Simulation summary

| compound | symmetry | functional | lowest optical phonon at the zone centre (negative if imaginary) [cm⁻¹] |
|---|---|---|---|
| YPtZn | No. 107 | PBEsol | 97.99 |